tetragonal Sc-Y compound Sc2Y [I4/mmm, no. 139] by r2SCAN meta-GGA -> cell volume per atom 27.6 Å3/atom
orthorhombic Cu3Ge, -1.5% uniaxial strain along [001] by vdW-DF3-opt1 -> cell volume per atom 12.3 Å3/atom
Ba3SrGe2Te8 [Pm] by PET-OMat-S (machine-learned potential) -> cell volume per atom 38.8 Å3/atom
tetragonal ordered CdS0.5Se0.5 [I41/amd, no. 141], at 2 GPa by HSE03 -> cell volume per atom 21.1 Å3/atom
tetragonal W-Ir-Ni compound WIr2Ni [I4/mmm, no. 139] by HSE06 hybrid DFT -> cell volume per atom 13.6 Å3/atom
tetragonal In2Au4PBi [I4/mmm, no. 139] by PET-OMat-S (machine-learned potential) -> cell volume per atom 23.0 Å3/atom
Sn2AsSe [R-3m] by DFT-LDA -> cell volume per atom 24.0 Å3/atom
rhombohedral calcium mercury iodide (Ca2HgI4) [R-3m, no. 166] by DFT-LDA -> cell volume per atom 35.9 Å3/atom
RuIr2Si2 [P-3m1] by vdW-DF-cx -> cell volume per atom 14.2 Å3/atom
monoclinic ZrTiN2O [C2/m, no. 12] by r2SCAN meta-GGA -> cell volume per atom 12.2 Å3/atom
InGaAsP [P-4m2], +0.75% uniaxial strain along [001] by PET-OMat-S (machine-learned potential) -> cell volume per atom 25.1 Å3/atom
rhombohedral bismuth gallium fluoride (BiGaF6) [R-3, no. 148], -0.5% biaxial strain in the (11-20) plane by HSE06 hybrid DFT -> cell volume per atom 16.3 Å3/atom
trigonal ZrSSe [P3m1, no. 156], at 1.5 GPa by GFN1-xTB (tight binding) (remark: doubtful: it relaxed to a cell whose proportions differ from the given one's by over 8%) -> cell volume per atom 22.3 Å3/atom
orthorhombic ordered In0.25Al0.75Sb [Pmm2, no. 25] by SevenNet-l3i5 (machine-learned potential) -> cell volume per atom 31.7 Å3/atom
trigonal lithium telluride (Li3Te2) [P-3m1, no. 164] by HISS -> cell volume per atom 23.3 Å3/atom
OsAlO4 [P21/c] by HSE06 hybrid DFT (remark: doubtful) -> cell volume per atom 9.8 Å3/atom